crystal	symmetry	theory	bulk modulus [GPa]
Ga2TeS	C2/m, #12	rVV10	28
BaPbI	R-3m, #166	rVV10	20
AgHg2BS4	I-4, #82	PET-OMat-S (machine-learned potential)	61
Ti3NbC4	R-3m	DFT-HSE06	290
AgZnVO4	I-4, #82	HISS	62
NaLaHf2O6	R3, #146	HSE12s	155
BaSiSe3	C2/m, #12	SevenNet-0+D3(BJ) (machine-learned potential)	21
HfZr3N4	Pmmm, #47	PET-MAD-S 1.6 (machine-learned potential)	211
Zr6ScGa2O3	C2/m, #12	DFT-PBEsol	122
LiHg2TlTe2Se2	C2	MACE-MPA-0 (machine-learned potential)	28
In3Ga2Al2Sb7	I-4m2	PET-OMAD-S (machine-learned potential)	45
WVGe2Si2	Cm, #8	SevenNet-0 (machine-learned potential)	178
Ag5Sn	P-62m, #189	DFT-HSE06	84
HfZrSi	Ima2, #46	DFT-PBEsol	142
MgZn3Si4As8	P1, #1	PET-MAD-S 1.6 (machine-learned potential)	67
Zn3Si	Cmmm, #65	DFT-PBEsol	91